Cs3YSb2 in Ibam by r2SCAN meta-GGA => energy of formation -0.8 eV/atom
RbNbTe2 in P63/mmc by DFT (PBE) => energy of formation -0.6 eV/atom
Sr2TaNbO6 in P4/mcc by r2SCAN meta-GGA => energy of formation -3.1 eV/atom
half-Heusler LiMgBi in F-43m by DFT (PBE) => energy of formation -0.4 eV/atom
Sr2YTaO6 in I4/m by DFT (PBE) => energy of formation -3.2 eV/atom
RbFeO2 in I-4 by r2SCAN+U => energy of formation -1.6 eV/atom
Ag2WO4 in Pbam by r2SCAN+rVV10 => energy of formation -1.3 eV/atom; vs expt.: Ag2WO4 (phase not stated): formation enthalpy -221.2 kcal/mol (298 K)
Sr2LuTaO6 in R-3 by r2SCAN meta-GGA => energy of formation -3.5 eV/atom
Mn2CoCuSb2 in I-42d by r2SCAN meta-GGA => energy of formation -0.2 eV/atom
NbOs2Ir in R-3m, non-spin-polarized by r2SCAN meta-GGA => energy of formation -0.3 eV/atom
Tl7V2O2Br8 in Immm by r2SCAN+U+rVV10 => energy of formation -1.2 eV/atom
Cd2ZrSnO6 in R3 by r2SCAN meta-GGA => energy of formation -2.2 eV/atom
CsCu3Se2 in C2/c by HSE06 hybrid DFT => energy of formation -0.6 eV/atom
La3TaBi2As3 in P63/mcm by r2SCAN meta-GGA => energy of formation -1.2 eV/atom
CaThOs4P4 in P4/mmm by r2SCAN meta-GGA => energy of formation -0.8 eV/atom
Li4Ba3Cu2S6 in I4/mmm by r2SCAN meta-GGA => energy of formation -1.6 eV/atom
ErMo2Al4C in I4/mmm by r2SCAN meta-GGA => energy of formation -0.2 eV/atom
ReFe2Be20 in Fd-3m by r2SCAN meta-GGA => energy of formation -0.1 eV/atom
LiCoNi2N in P4/mmm by r2SCAN meta-GGA => energy of formation -0.1 eV/atom
HgFeO3 in R-3c by r2SCAN meta-GGA => energy of formation -0.9 eV/atom
AuGaTe2 in Ibam by r2SCAN+rVV10 => energy of formation -0.3 eV/atom
Pd6HgAl in P4/mmm by r2SCAN meta-GGA => energy of formation -0.4 eV/atom
Na2SO4-V by r2SCAN meta-GGA => energy of formation -2.0 eV/atom; vs expt.: formation enthalpy -1380 kJ/mol (298.15 K)
HfZrCl8 in P2 by DFT (PBE) => energy of formation -1.9 eV/atom